MACE-MPA-0 (machine-learned potential) run on orthorhombic WNbIrPt (Pmm2) finished: V/N = 16 Å3/atom
LAK run on WSeS (tungsten sulfide selenide), nanosheet, uniaxially strained by +2.25% along a shortest lattice vector, transverse dimensions unchanged finished: reciprocal of the direction-averaged inverse hole effective mass = 0.564 m₀
PBEsol run on monoclinic SnGe2SiO8 (C2) finished: electron band mass = 0.53 m₀
r2SCAN+D3(BJ) run on trigonal Ga6Al2TeSe7 (P3m1), -1% biaxial strain parallel to (10-10) finished: reciprocal of the direction-averaged inverse hole effective mass = 0.279 m₀, E_strain = 1.330 meV/atom, average in-plane normal stress (+ tensile, − compressive) = -0.750 GPa
optB88-vdW run on monoclinic CrMn3O8 (C2/m), ε = +1.6% along [001], all other strain components zero finished: total magnetic moment per atom = 0.1 μ_B/atom
PBE run on cubic perovskite lead hafnium oxide finished: unit cell dimension a = 4.156 Å, mass density = 10.03 g/cm³, average nearest-neighbour interatomic distance = 2.250 Å
PBE+D3(BJ) run on orthorhombic LiAgF2 (Pmn21) finished: average ε_∞ = 2.979, static refractive index n(0) averaged over directions = 1.726
LDA run on monoclinic ZnP4 (zinc tetraphosphide) (P21/c) finished: Voigt–Reuss–Hill shear modulus = 40.04 GPa, Young's modulus (Voigt–Reuss–Hill average) = 101.6 GPa, Poisson's ratio (Hill) = 0.269, polycrystalline longitudinal elastic wave velocity v_l = 5.935 km/s, S-wave velocity of the polycrystalline material = 3.334 km/s, Θ_D (elastic) = 425.8 K
PBEsol run on Y2RhZn (P4/mmm), -1.5% biaxial strain in the (001) plane finished: calculated energy band gap = 0.0 eV
SevenNet-l3i5 (machine-learned potential) run on rhombohedral ScIn2Al2N5 (R3m) finished: enthalpy of formation = -0.8 eV atom⁻¹
PBE run on spinel cadmium gallium oxide (Fd-3m), +1% uniaxial deformation along [110] finished: V/N = 12 Å3/atom
SevenNet-l3i5 (machine-learned potential) run on SnSrHf2O6 (P4/mmm), at 12 GPa finished: V/N = 13 Å3/atom
PET-OMat-S (machine-learned potential) run on tetragonal Fe2PtPd (I4/mmm) finished: C44 = 169.9 GPa, Poisson's ratio (Hill) = -0.095, polycrystalline longitudinal elastic wave velocity v_l = 4.205 km/s, S-wave velocity of the polycrystalline material = 3.100 km/s, Θ_D (elastic) = 422.2 K
PW91 run on CoAg3 (Pmm2), +1.5% uniaxial strain along [100] finished: DOS near E_F (about ±0.2 eV) = 0.976 states/eV per atom, DOS spin polarization near E_F = -74.15 %, largest atomic spin magnetic moment = 1.790 Bohr magnetons
PBEsol run on Sc3YIn2Al3N9 (P31m) finished: V/N = 11 Å3/atom
PBE run on tetragonal BaCu3Ga4 (P4/mmm) finished: V/N = 19 Å3/atom
PBE run on rhombohedral Zr3NbC4 (R-3m), -0.5% biaxial strain parallel to (0001) finished: V/N = 12 Å3/atom
CHGNet 0.3.0 (machine-learned potential) run on β-NaS (P63/mmc), +2% biaxial strain in the (0001) plane finished: E_strain = 1.822 meV/atom, average in-plane normal stress (+ tensile, − compressive) = 0.643 GPa
PW91 run on trigonal MgGeN2 (magnesium germanium nitride) (P3m1) finished: V/N = 13 Å3/atom
LDA run on Re2S3Te (P3m1) finished: DOS near E_F (about ±0.2 eV) = 0.855 states/eV per atom, largest atomic spin magnetic moment = 0.000 Bohr magnetons
PBEsol run on B2 ZrRu (remark: doubtful) finished: average v_F = 6.330 10⁵ m/s
PBE run on tetragonal PdAu2Ag2Sb (P-4m2), strained +3% in shear between [110] and [001] finished: DOS near E_F (about ±0.2 eV) = 0.410 states/eV per atom
PBE run on orthorhombic Sr2TiHfO6 (Amm2) finished: enthalpy of formation = -3.3 eV atom⁻¹
WC run on orthorhombic Hg2Zn2SeSTe2 (Pmm2) (remark: doubtful: it includes the strain energy of another functional's geometry) finished: enthalpy of formation = -0.3 eV atom⁻¹